- LiNaMoO$_4$ (space group I$\bar{4}$): r²SCAN conduction-band effective mass 3.08 m0
- RbAlS$_2$ (space group Ama2): SG4 conduction-band effective mass 0.37 m0